formula, symmetry, system, theory, remark, result, expt.
La3AlO6, Cmc21, -, r²SCAN+rVV10, -, magnetic moment 0.00 Bohr magnetons per atom, -
Zr3Ru4Al12, P63/mmc, -, r2SCAN meta-GGA, -, K_0 150 GPa, -
Fe2Al2N(001), P-4m2, -, r2SCAN meta-GGA, -, γ_surf 1.28 J/m², -
Ba2AgTaO5, P4/mmm, -, r2SCAN meta-GGA, -, magnetic moment 0.00 Bohr magnetons per atom, -
Ca4Sn3Te7, I4/mmm, -, HSE06 with spin-orbit coupling, -, "E_g,dir − E_g (HSE06+SOC) 0.00 eV; E_g(HSE06) − E_g(HSE06+SOC) 0.16 eV", -
Lu3BiS6, C2/m, -, r²SCAN+rVV10, -, K_0 37 GPa, -
TiRh3Ga2, Cmmm, -, DFT (PBEsol), -, ρ 9.99 g/cm3; N(E_F) 0.29 per eV per atom, -
Co2ZnSb, P-3m1, -, r2SCAN meta-GGA, -, modulus of elasticity in shear 17 GPa; modulus of elasticity in tension 45 GPa, -
K2Li3MnO4, I41/acd, -, r²SCAN+U, -, magnetic moment 0.00 Bohr magnetons per atom, -
Ca2BeN2, Ibam, -, r2SCAN meta-GGA, -, average volume per atom 12.2 Å³/atom, -
BeGaAlSiN4, Pc, -, r2SCAN meta-GGA, -, ρ 4.13 g/cm3; energy relative to the most stable decomposition products 17 meV/atom; cohesion energy 5.51 eV atom⁻¹, -
InZrTe, P4/nmm, -, r²SCAN+rVV10, -, ρ 7.70 g/cm3; energy relative to the most stable decomposition products 38 meV/atom; cohesion energy 4.43 eV atom⁻¹; N(E_F) 0.49 per eV per atom, -
KCa7GaSn6Te7O42, P3, -, r²SCAN+rVV10, -, average volume per atom 13.6 Å³/atom, -
Ba7Ru8O32, P1, -, r2SCAN meta-GGA, -, ΔH_f -1.68 eV atom⁻¹, -
Mg3Zr2S5(10-11), P63/mmc, -, r2SCAN meta-GGA, perhaps lowered by a distortion, γ_surf 1.19 J/m², -
Ag8Cd3MnSn4Te12S4, Pm, -, r²SCAN+rVV10, -, site magnetic moment (max.) 4.18 μB; magnetization 0.00 T; E(lowest non-FM order) − E(FM) -9 meV per magnetic atom, -
LaPtCu4, F-43m, (211) surface, r2SCAN meta-GGA, -, γ_surf 1.32 J/m², -
Ag2Te2Se, R-3m, -, r²SCAN+rVV10, -, average volume per atom 25.8 Å³/atom, -
Cu5SeS3, R3m, -, r2SCAN meta-GGA, -, magnetic moment 0.00 Bohr magnetons per atom, -
Sc2PtSi6, Cmmm, -, r2SCAN meta-GGA, -, ρ 5.11 g/cm3; energy relative to the most stable decomposition products 132 meV/atom; cohesion energy 5.13 eV atom⁻¹; N(E_F) 0.28 per eV per atom, -
W3AlSi, P4/nmm, -, r2SCAN meta-GGA, -, ρ 13.50 g/cm3; energy relative to the most stable decomposition products 61 meV/atom; cohesion energy 6.53 eV atom⁻¹; N(E_F) 0.36 per eV per atom, -
monoclinic Cu2GeS3, -, -, HSEsol, -, average volume per atom 17.9 Å³/atom, -
Sb2SiO5, Cmc21, -, r2SCAN meta-GGA, -, ρ 5.35 g/cm3; energy relative to the most stable decomposition products 60 meV/atom; cohesion energy 4.95 eV atom⁻¹, -
Li4MgZn2S5, P-4m2, -, r2SCAN meta-GGA, -, average volume per atom 17.9 Å³/atom, -
ordered Sr0.25Ca0.75HfO3, R3, -, a switching path (energies and Berry phases in r²SCAN), -, ideal polarisation reversal field 4.4 MV/cm, -
(SF6)(F2), C2/c, (201) surface, r²SCAN+rVV10, -, γ_surf 0.10 J/m², -
ordered Cs2NaLiCuGaSe2.5S1.5(241), C2, -, r2SCAN meta-GGA, may be polar, γ_surf 0.31 J/m², -
ZnO, Cmmm, -, r2SCAN meta-GGA, -, ΔH_f -1.55 eV atom⁻¹, "ZnO (P63mc): formation enthalpy -350.46 kJ/mol, or -1.8161 eV/atom (single crystal, 298.15 K, calorimetry)"
ordered Mg0.75Zn0.25S, Pmn21, -, r2SCAN meta-GGA, -, average volume per atom 21.9 Å³/atom, -
TiSn4O6, P-421c, -, HSE06 hybrid DFT, -, calculated minimum vertical gap between the valence and conduction bands 1.91 eV, -
LiBiO2(OH)2, P21/c, -, r²SCAN+D4, -, K_0 83 GPa, -
W5TcAs12, P-1, -, r2SCAN meta-GGA, -, ΔH_f -0.09 eV atom⁻¹, -